Computed values

We ran PET-MAD-S 1.6 (machine-learned potential) on In₂B₃N₅ (C2, No. 5) and found that its volume is 9.3 Å³/atom.
When BaSrHfZrO₆ (F-43m, No. 216) is calculated with r2SCAN+D3(BJ)-ATM, the volume is 14.3 Å³/atom.